Within r2SCAN, zinc cyanamide (R-3m, #166) (under biaxial strain of -2.4% in the (11-20) plane, other dimensions fixed) is found to have a strain energy of 15.49 meV per atom and a mean in-plane normal stress in the tension-positive convention of -10.08 GPa.
Ca8SnGeP2 (I4/mmm) (at 1 GPa) was studied in PET-OMat-S (machine-learned potential), where its frequency of the lowest Γ-point optical mode (negative values denote imaginary frequencies) equals 74.38 1/cm.
Al$_{2}$GeTe (I-42d, #122) was studied in r2SCAN (remark: doubtful), where its conduction-band effective mass equals 0.33 m₀.
Ba$_{2}$SiGeO$_{6}$ (P2$_{1}$, #4) was studied in HSE06, where its calculated band gap equals 5.72 eV.